Crystal; Space group; System; Method; Remark; Defect formation enthalpy ΔHf [eV]
Cs3PoSe; P-6; neutral Se-on-Po antisite (site 2 of 2), 30-atom cell, from the pure elements; hybrid DFT (HSE06); doubtful: it includes the strain energy of another functional's geometry; -0.2